DD-r2SCAN run on wurtzite AlN (P63mc), B on Al's site next to B on Al's site, in its lowest form at each charge (remark: the pair may not be bound; its two charges lie on unlike sites or axes; not checked against measurements) finished: transition level above valence band (+1/0) = 1.86 eV, pressure coefficient of the transition level's height above the valence band (+1/0) = -35 meV/GPa, pressure coefficient of the transition level's depth below the conduction band (+1/0) = 78 meV/GPa